Simulation summary

Within r2SCAN+rVV10, wz-GaN with a cation-site B concentration of 4.17% ((0001) film at +1% biaxial strain, one quasi-random Ga46B2N48 cell) (remark: this method missed its lab check) is found to have an ε_xx^∞ (x ⊥ c) of 5.47 and an ε_zz^∞ (z ∥ c) of 5.55.

wz-GaN with a cation-site Y concentration of 33.3% ((0001) film at +2% biaxial strain, one quasi-random Ga32Y16N48 cell) was studied in DFT (PBEsol) (remark: the same calculation in r2SCAN+rVV10 missed its lab check), where its ε_xx^∞ (x ⊥ c) equals 6.69 and its ε_zz^∞ (z ∥ c) equals 6.73.

wz-AlN with a cation-site Sc concentration of 41.7% ((0001) film at +3% biaxial strain, one quasi-random Al28Sc20N48 cell) was studied in r2SCAN+rVV10 (remark: this method missed its lab check), where its ε_xx^∞ (x ⊥ c) equals 5.25 and its ε_zz^∞ (z ∥ c) equals 5.66.

Within r2SCAN+rVV10, wz-AlN with Zr and compensating vacancies on 6.25% and 2.08% of the cation lattice sites, respectively ((0001) film at 0% biaxial strain, one quasi-random Al44Zr3N48 cell) (remark: this method missed its lab check) is found to have an ε_xx^∞ (x ⊥ c) of 4.45 and an ε_zz^∞ (z ∥ c) of 4.67.

(Mg, Si)-codoped w-GaN with Mg on 4.17% and Si on 4.17% of cation sites (stress-free, one quasi-random Ga44Mg2Si2N48 cell) was studied in r2SCAN+rVV10 (remark: this method missed its lab check), where its ε_xx^∞ (x ⊥ c) equals 5.28 and its ε_zz^∞ (z ∥ c) equals 5.44.

wz-AlN with a cation-site In concentration of 8.33% ((0001) film at 0% biaxial strain, one quasi-random Al44In4N48 cell) was studied in r2SCAN+rVV10 (remark: this method missed its lab check), where its ε_xx^∞ (x ⊥ c) equals 4.38 and its ε_zz^∞ (z ∥ c) equals 4.58.

(Mg, Si)-codoped w-GaN with Mg on 16.7% and Si on 16.7% of cation sites ((0001) film at 0% biaxial strain, one quasi-random Ga32Mg8Si8N48 cell) was studied in r2SCAN+rVV10 (remark: this method missed its lab check), where its ε_xx^∞ (x ⊥ c) equals 5.03 and its ε_zz^∞ (z ∥ c) equals 5.19.

Within r2SCAN+rVV10, wz-Zn0.67Mg0.33O alloyed with Se at an anion fraction of 8.33% (stress-free, one quasi-random Zn32Mg16O44Se4 cell) (remark: this method missed its lab check) is found to have an ε_xx^∞ (x ⊥ c) of 3.98 and an ε_zz^∞ (z ∥ c) of 4.12.

(Li, Si)-codoped w-GaN with Li on 2.08% and Si on 4.17% of cation sites (stress-free, one quasi-random Ga45Si2LiN48 cell) was studied in DFT (r2SCAN) (remark: the same calculation in r2SCAN+rVV10 missed its lab check), where its ε_xx^∞ (x ⊥ c) equals 5.31 and its ε_zz^∞ (z ∥ c) equals 5.47.

wz-GaN with a cation-site Sc concentration of 25% ((0001) film at -1% biaxial strain, one quasi-random Ga36Sc12N48 cell) was studied in DFT (r2SCAN) (remark: the same calculation in r2SCAN+rVV10 missed its lab check), where its ε_xx^∞ (x ⊥ c) equals 5.61 and its ε_zz^∞ (z ∥ c) equals 5.81.

Within DFT (LDA), wz-AlN with a cation-site Ga concentration of 83.3% (stress-free, one quasi-random Ga40Al8N48 cell) (remark: the same calculation in r2SCAN+rVV10 missed its lab check) is found to have an ε_xx^∞ (x ⊥ c) of 5.41 and an ε_zz^∞ (z ∥ c) of 5.58.

Within DFT (LDA), wz-ZnO with a cation-site Be concentration of 8.33% ((0001) film at +2% biaxial strain, one quasi-random Zn44Be4O48 cell) (remark: the same calculation in r2SCAN+rVV10 missed its lab check) is found to have an ε_xx^∞ (x ⊥ c) of 4.72 and an ε_zz^∞ (z ∥ c) of 4.73.